Calculated properties

Q: What does TASK give for interstitial hydrogen near the interface between amorphous HfO2 and the underlying amorphous In3GaZn2O8 (on the a-In3GaZn2O8 side, 0.8 Å from interface 2, bonds: 1 O at charge +1, 1 In at charge -1) (remark: one site in one model; shallow levels aren't counted)?
A: The stable charge state across the a-In3GaZn2O8 band gap is 1 e.

Task: estimate the TASK result for In-site Al near the a-Al2O3/a-In3GaZn2O8 interface (a-Al2O3 side of interface 1, d = 0.1 Å) (remark: one site in one model; shallow levels aren't counted).
Answer: stable charge state across the a-In3GaZn2O8 band gap 0.00 e